According to DFT (PBEsol), VGa3 [I4/mmm] has a ρ(300 K) of 28.8 μΩ·cm.